SbBP2 (P3m1, no. 156) | DFT-PBEsol | enthalpy of formation: 0.08 eV/atom
pilsenite (Bi4Te3) (R-3m) | PBE+D3(BJ) | enthalpy of formation: -0.17 eV/atom